Computed values

Formula & Symmetry & Case & Functional & Remark & E$_{vac}$ − E$_{CBM}$ [eV] \\
\hline
Ba$_2$Ru$_7$O$_{18}$ & P-1, no. 2 & (010) slab, outermost layer RuO$_2$, subsurface O, from the bulk band edges & DFT-r2SCAN & - & 5.6 \\
SrAl12O19 & P63/mmc & (10-12) surface, ending in O (out of AlO) over half a plane of Al, AlO, O, 3 Al, Al2O8, O, 5 O, Sr, Al (out of AlO) and Al3O2, from the bulk band edges & DFT-r2SCAN & - & 0.9 \\
Mg$_3$Te$_2$Se & Cc, no. 9 & (010) slab, outermost layer MgTeSe, subsurface Mg, from the bulk band edges & DFT-HSE06 & - & 3.2 \\
Sr$_4$Hf$_3$O$_{10}$ & I4/mmm, no. 139 & (001) slab, outermost layer O, subsurface Sr, from the bulk band edges & DFT-HSE06 & - & 0.1 \\
Mg$_2$Si$_2$As$_3$P & C2, no. 5 & (30-1) slab, outermost layer As, subsurface Mg$_2$Si$_2$AsP, from the bulk band edges & DFT-r2SCAN & - & 4.0 \\
Ba4HfO6 & R-3c & (01-12) surface, ending in half a plane of Ba over O, from the bulk band edges & DFT-HSE06 & - & -1.9 \\
MgZn3S4 & Pm & (001) surface, ending in MgS over ZnS, from the bulk band edges & DFT-HSE06 & - & 2.9 \\
CsLa(SO4)2 & P21/c & (10-2) surface, ending in O over O, O and SO, from the bulk band edges & DFT-HSE06 & - & 1.1 \\
InV$_3$O$_9$ & C2/c, no. 15 & (100) slab, outermost layer a half layer of In, subsurface O, from the bulk band edges & DFT-HSE06 & - & 5.0 \\
Ru$_2$CrGe & Fm-3m, no. 225 & (111) slab, outermost layer a half layer of Ge, subsurface Ru, from the bulk band edges & DFT-HSE06 & - & 3.8 \\
Cu$_2$ZnSnSe$_2$S$_2$ & Fmm2, no. 42 & (010) slab, outermost layer Se, subsurface 2 Cu, from the bulk band edges & DFT-r2SCAN & - & 5.3 \\
Sb2SeS2 & R-3m & (10-14) surface, ending in Sb over S, from the bulk band edges & DFT-HSE06 & - & 4.1 \\
MgZnCoF6 & P-31c & (10-12) surface, ending in 2 F over 2 F and ZnCo, from the bulk band edges & r2SCAN+U & - & 3.7 \\
SrCa3F8 & Pm-3m & (110) surface, ending in Ca2F4 over SrCaF4, from the bulk band edges & DFT-HSE06 & - & -0.3 \\
Ca2ZrTiN4 & P2/m & (10-1) surface, ending in N over CaTi, from the bulk band edges & DFT-HSE06 & - & 2.9 \\
CuC$_2$N$_3$ (copper(I) dicyanamide) & Cmcm, no. 63 & (110) slab, outermost layer N, subsurface 2 C, from the bulk band edges & r2SCAN+rVV10 & - & 3.5 \\
triclinic bismuth tantalate & - & (001) slab, outermost layer O, subsurface Bi, O, O, Ta and O, from the bulk band edges & DFT-HSE06 & - & 2.6 \\
La$_3$VO$_6$ & Cmc2$_1$, no. 36 & (100) slab, outermost layer a half layer of O, subsurface La, a half layer of O and LaVO$_2$, from the bulk band edges & DFT-HSE06 & - & 1.0 \\
Nd3Au3Bi4 & I-43d & (100) surface, ending in NdAu over 2 Bi, from the bulk band edges & r2SCAN+rVV10 & 4f levels left out & 3.7 \\
GdCuO$_2$ & P6$_3$/mmc, no. 194 & (10-11) slab, outermost layer a half layer of Gd, subsurface O, from the bulk band edges & DFT-r2SCAN & - & 0.5 \\
In2F3 & C2/m & (20-1) surface, ending in F over In, from the bulk band edges & DFT-r2SCAN & - & 3.8 \\
KAsF6 & R-3m & (11-20) surface, ending in 2 F over KAsF2, from the bulk band edges & DFT-r2SCAN & - & 3.7 \\
SnGe$_2$O$_6$ & C2/c, no. 15 & (110) slab, outermost layer O, subsurface O and Sn, from the bulk band edges & DFT-r2SCAN & - & 4.9 \\
NaCuZr$_2$F$_{11}$ & P-1, no. 2 & (001) slab, outermost layer a half layer of Na, subsurface F, from the bulk band edges & DFT-r2SCAN & - & 5.7 \\